{"formula": "ZrP2O6F2", "sg": "P-3m1", "xc": "DFT (r2SCAN)", "computed band gap [eV]": 4.80}
{"formula": "tetragonal magnesium indium tin phosphide MgInSnP", "sg": "P4mm, No. 99", "xc": "DFT-PBEsol", "density ρ [g/cm^3]": 4.844, "⟨dNN⟩ [Å]": 2.649, "unit-cell edge length a [Å]": 3.669, "cell length c [Å]": 7.354, "average distance from the P site to its 12 nearest neighbors [Å]": 3.284}